Calculated properties

## Al4InPtY (P4/mmm, no. 123)
GGA-PBEsol results
density of states within about 0.2 eV of the Fermi level: 0.380 states/eV per atom
shear modulus (Hill average): 52.38 GPa
Young's modulus (Hill average): 133.2 GPa
elastic constant C11: 198.1 GPa
elastic constant C12: 41.49 GPa
elastic constant C13: 53.67 GPa